PBEsol on HSE06 geometries predicts that Cl on C's site next to interstitial O in 4H-SiC in P63mc (4H polytype, charge 0, spin 1/2, on the quasi-cubic site of C, about Cs symmetry) has a total spin population on the C atoms of 0.31 electrons, a total spin population on the Cl atoms of 0.02 electrons, a total spin population on the O atoms of 0.00 electrons and a total spin population on the Si atoms of 0.67 electrons.